In2AlPSb2 in Pm | r2SCAN meta-GGA | E_f -0.27 eV/atom
Tb-Ti-Ga compound TbTi2Ga4 in I4/mmm, (1 0 1) facet, film thickness 8.4 Å | DFT (PBEsol) | nearest-neighbor distance averaged over all atoms 2.632 angstrom | z_max − z_min of the slab's atomic positions 6.519 angstrom | minimum interatomic distance 2.543 angstrom